Simulation summary

[r²SCAN] a regular N atom (as a self-trapping site) near the interface of SiO2 on Si3N4, 3.1 Å into the amorphous Si3N4 from interface 1, at a site bonded to 3 Si (remark: one site in one model; shallow levels aren't counted): stable charge state q at E_F = E_V (amorphous Si3N4) = 0.00 e, stable charge state at the CBM of amorphous Si3N4 = -2 e